La2CuPtO6 (space group P21/m) was studied in HSE06, where its sizes of the largest moments within atomic spheres (Cu) equals 0.69 μB.